Calculated properties

PET-MAD-S 1.6 (machine-learned potential) gives SnSi₃CGe₃ (Pmm2, orthorhombic) a bulk modulus B of 88 GPa.

PET-OMAD-S (machine-learned potential) gives HfTi₃Rh₄As₄ (P-43m, cubic) a bulk modulus B of 158 GPa.

PET-OMat-S (machine-learned potential) gives copper germanium telluride (P31m, trigonal) a bulk modulus B of 47 GPa.

PET-OMat-S (machine-learned potential) gives MoCo₈ (I4/mmm, tetragonal) a bulk modulus B of 177 GPa.